Task: estimate the ωB97M-V/SMD//B3LYP-D4 result for the wet-etch step in which aqueous HF and H$_3$O⁺ together break the Ge-O bond of the SiGe oxide model GeF$_3$-OSiH$_3$ (1 M pre-complexed etchant, +3 explicit H2O, associative route) (remark: this method missed its lab check; the change with temperature is unreliable; the vibrations don't confirm a saddle).
Answer: Gibbs free energy of activation ΔG‡ at 80 °C for the greatest climb from the reactants or any previously reached minimum 40.7 kJ mol⁻¹ and log10 of the per-bond transition state theory rate in s⁻¹ at 80 °C with 1 M preformed etchant complex 6.8

Q: What does DFT (r2SCAN) give for an O atom (neighbours Ga at 1.84 Å (which has 4 O), Zn at 1.99 Å (4 O), In at 2.11 Å (6 O); 2.58 Å from the defect) at an O vacancy (charge 0; the missing O was bonded to 2 Ga and 1 Zn; nearest metals Ga at 1.5 Å, Ga at 1.6 Å, Zn at 2.2 Å, Zn at 3.6 Å and Zn at 3.6 Å) in amorphous oxide with a metal composition of In:Ga:Zn = 1:4:1 (remark: such values missed their lab check; a learned potential made the glass)?
A: The electric quadrupole coupling constant C_Q of the O-17 nucleus is 4.87 MHz and the quadrupolar asymmetry parameter η$_Q$ is 0.88.

Task: estimate the hybrid DFT (HSE06) result for C on O's site in rutile SnO2 [P42/mnm] (net spin 0 μB at charge +6 and 1 μB at charge +5) (remark: it has rearranged away from the named sites; the same atoms are lower as another defect; one charge is never the lowest (negative U); an unsure charge correction; such values missed their lab check).
Answer: relaxation energy in charge state +6, from the equilibrium geometry of charge state +5 0.86 eV, Huang–Rhys factor on the q = +6 potential energy surface, starting from the q = +5 structure 30, effective phonon energy at charge +6, +6/+5 configuration coordinate 22 meV and effective phonon energy at charge +5, +6/+5 configuration coordinate 18 meV

Task: estimate the ωB97X-D3(BJ) result for the reactant adduct of the vapor-phase abstraction step WOF$_4$ + GeH$_3$ → WOF$_3$ + GeH$_3$F (doublet spin state).
Answer: r(W–F) of the scissile bond 1.86 Å, MBO(W–F) for the bond broken during the reaction 1.00, Ge–F distance (bond formed in the reaction) 3.23 Å and MBO of the Ge–F bond that forms in the reaction 0.00

Task: estimate the ωB97M-V/SMD//B3LYP-D4 result for the aqueous cleavage of the Si-N bond of Si(OH)3-N(CH3)SiH3 (a cluster model of SiCN) by OH⁻ (3 further explicit waters, etchant at 1 mol/L, associative path) (remark: this method missed its lab check; the change with temperature is unreliable; ωB97M-V's Si-N barriers are far below those from measured etch rates).
Answer: Gibbs free energy of activation ΔG‡ at 80 °C for the greatest climb from the reactants or any previously reached minimum 59.6 kJ mol⁻¹ and log10 of the per-bond transition state theory rate in s⁻¹ at 80 °C in 1 M etchant 4.0

Q: What does DFT (r2SCAN) give for W substituting for Si at the Σ9 (221)[1-10] symmetric tilt grain boundary in fluorite CoSi$_2$ (solute on the Si site 2.8 Å away from the interface plane, boundary area of 1.27 nm² per solute atom) (remark: not checked against measurements)?
A: The energy of the segregated solute minus that of the solute on a substitutional site in bulk CoSi$_2$ is -0.06 eV.

Task: estimate the ωB97M-V/C-PCM//B3LYP-D4 with no outer waters result for the aqueous equilibrium [ReO3(OH)(H2O)] + C3H4O4 ⇌ [ReO3(C3H3O4)(H2O)2] (ligand, in any protonation state: malonate) (remark: not checked against measurements, and ωB97M-V/SMD's mean absolute error on binding constants is 9.3 log units).
Answer: logarithm of the equilibrium constant (log_10 K) at 25 °C -3.2

Q: What does HISS + one-dimensional multiphonon theory with HSE06 coupling give for an Au$_\text{Al}$ center in 2H-AlN (spin state with total moment 3 μB for defect charge +1 and 2 μB for defect charge 0) (remark: other routes probably dominate; depends on where the coupling is taken; such values missed their lab check badly, and real capture can be far faster)?
A: The σ$_p$ (direct multiphonon, 300 K, q = 0) is 5.8e-20 cm².

Q: What does harmonic transition-state theory on RPBE//rev-vdW-DF2 give for cyclo[CH$_2$CH$_2$CH$_2$CH$_2$CH$_2$CH$_2$CH$_2$CH$_2$]* + * → cyclo[CH$_2$CH$_2$CH$_2$CH$_2$CH$_2$CH$_2$CH$_2$CH]* + H* on Al/Cu-terminated CuAl(001) of the η2 phase, Miller indices referred to axes with b < c < a?
A: The base-10 logarithm of the per-site reverse rate constant in s⁻¹ at 300 °C and unit coverages is 0.8 and the log10 of the reactive sticking probability at 300 °C is -19.7.

Q: What does hybrid DFT (HSE06) give for Ca on Al's site next to a vacancy of O in alpha-Al2O3 [R-3c] (charge +2, spin 1/2, about C1 symmetry, nucleus: O with 4 Al at 1.86 to 2.00 Å, 2.61 Å from the atom with the most spin)?
A: The atomic p spin population ρ$_p$ (PAW sphere) is 0.024 electrons.

Task: estimate the RPBE result for Mg atom migration along the coincidence-matched Rh(111)/TiN(111) heterointerface with Ti-terminated TiN (domain-matched at 16:13 surface unit cells, 13.9° twist, TiN carrying strains of -0.4% and -0.4%) (remark: the same calculation in r2SCAN missed its lab check; an idealized interface; metastable, as the host can rebuild around the defect).
Answer: ΔE for moving the solute from its most stable bulk Rh site to the segregation site (negative = downhill) -0.14 eV

Q: What does hybrid DFT (HSE06) give for a Si dangling bond (backed by two Si and one O) with added S near the interface of SiO2 on Si0.75Ge0.25(001) strained to Si (in the Si$_{0.75}$Ge$_{0.25}$, 0.8 Å away from interface 2) (remark: one site in one model; a metastable level; a lower structure may be missing; the passivant also bonds to other atoms; this method missed its lab check)?
A: The +1/0 trap level above the Si$_{0.75}$Ge$_{0.25}$ valence band edge is 0.45 eV and the 0/-1 trap level above the Si$_{0.75}$Ge$_{0.25}$ valence band edge is 0.33 eV.

Task: estimate the HSE06 on r2SCAN geometries result for an O atom (bonded to 1 In, 1 Ga and 1 Zn; 2.54 Å from the defect) at interstitial H (charge -1; as a hydroxyl; nearest metals Zn at 2.3 Å, Zn at 2.5 Å, Ga at 2.6 Å, Ga at 2.6 Å and Zn at 2.7 Å) in amorphous oxide with a metal composition of In:Ga:Zn = 1:3:6 (remark: such values missed their lab check; a learned potential made the glass; it may ionize in a larger cell; metals trap two of the electrons, and in HSE06 such forms are almost never as stable as charge +1).
Answer: electric quadrupole coupling constant C_Q of the O-17 nucleus 4.00 MHz

Task: estimate the DFT (r2SCAN) result for a Ta$_\text{Ti}$ center in intermetallic RuTi [Pm-3m, No. 221] (rich limits from the elemental reference phases or the onset of spontaneous vacancy formation, neglecting secondary compound phases) (remark: not checked against measurements).
Answer: dissolution energy of Ta from bulk Ta (Ru-rich) -1.04 eV and dissolution energy of Ta from bulk Ta (Ti-rich) 0.66 eV

Q: What does r2SCAN-D4//ωB97X-D3(BJ) give for the gas-phase dissociative ionization e⁻ + NbF5(NMe3) → NbF5 + NMe3⁺ + 2 e⁻ (remark: not checked against measurements)?
A: The thermodynamic threshold energy at 0 K is 8.71 eV.

Task: estimate the hybrid DFT (HSE06) result for the (Ge$_\text{La}$–F$_\text{O}$) defect complex in hexagonal La$_2$O$_3$ [P-3m1, No. 164] (charge +1, spin 1/2, on the O site with 6 La at a mean 2.73 Å, about Cs symmetry, nucleus: La with 6 O at 2.33 to 2.69 Å and 1 F at 2.69 Å, 3.97 Å from the atom with the most spin, mean of 2 alike) (remark: this charge is never the stable one; the isotropic part lacks core polarization).
Answer: isotropic hyperfine constant a$_{iso}$ of ¹³⁹La 15.1 MHz and lanthanum-139 axial hyperfine parameter b (with A∥ = a + 2b) 1.70 MHz